First-principles data

| formula | space group | measured | theory | calculated Eg [eV] |
|---|---|---|---|---|
| GaAl3As4 | P3m1 | Ga0.25Al0.75As (alloy, F-43m): band gap = 2.0 eV (300 K, indirect, Schottky barrier photoresponse) | rev-vdW-DF2 | 1.0 |
| WNbS2Se2 | Amm2 | - | r²SCAN+D3(BJ) | 0.0 |